Q: What does DFT (PBEsol) give for tetragonal Sr2Ca2In2N in I4_1/amd?
A: The E_f is -0.63 eV/atom.

Q: What does DFT (r2SCAN) give for rhombohedral Mg2Zn5O7 in R-3m?
A: The E_f is -1.98 eV/atom.

Task: estimate the RPA@r2SCAN result for Ti2NiPd5 in I4/mmm.
Answer: E_f -0.61 eV/atom

Q: What does optB88-vdW give for tetragonal TaPt4Zn3 in P4/mmm (remark: doubtful: it includes the strain energy of another functional's geometry)?
A: The E_f is -0.58 eV/atom.

Q: What does DFT (LDA) give for K2Se5 in C2/m (remark: doubtful: it includes the strain energy of another functional's geometry)?
A: The E_f is -0.58 eV/atom.

Q: What does DFT (r2SCAN) give for orthorhombic Sr2Al3 in Cmcm?
A: The E_f is -0.25 eV/atom.

Task: estimate the r2SCAN+SOC result for orthorhombic Ir8AgPtCu2 in Imm2.
Answer: E_f 0.24 eV/atom

Task: estimate the DFT (LDA) result for Mg6Y2Zr in P6/mmm (remark: doubtful: it includes the strain energy of another functional's geometry).
Answer: E_f 0.01 eV/atom